DFT results

At the PBEsol + Landauer transport level, Mo at the Σ3 (111)[1-10] symmetric tilt grain boundary (coherent twin) in fcc Ir (substituting for Ir, 1.3 solute atoms per nm²) (remark: the same calculation in r2SCAN missed its lab check on pure metals' clean boundaries; may not be converged) shows a solute-induced increase in specific grain boundary resistance of 0.061 fΩ m², a resistance–area product (RA) of 0.157 fΩ m², an average electron reflection coefficient of 23.2 % and a G/A (Landauer) of 1.472 ×10¹⁵ S/m².
At the r2SCAN + Landauer transport level, Mo_Ni substitution at the Σ3 (111)[1-10] STGB in CsCl-type NiAl (with 3.52 solute atoms per square nanometre) (remark: this method missed its lab check on pure metals' clean boundaries; may not be converged) shows a solute-induced increase in specific grain boundary resistance of 0.408 fΩ m², a resistance–area product (RA) of 1.11 fΩ m², an average electron reflection coefficient of 54.5 % and a G/A (Landauer) of 0.4919 ×10¹⁵ S/m².
At the r2SCAN + Landauer transport level, Si at the Σ13(431)[-111] symmetric tilt GB in bcc W (solute in place of W, solute density per area 0.98 nm⁻²) (remark: this method missed its lab check on pure metals' clean boundaries; the functionals differ widely on the added resistance; may not be converged) shows a solute-induced increase in specific grain boundary resistance of 0.030 fΩ m², a resistance–area product (RA) of 1.51 fΩ m², an average electron reflection coefficient of 55.4 % and a G/A (Landauer) of 0.3673 ×10¹⁵ S/m².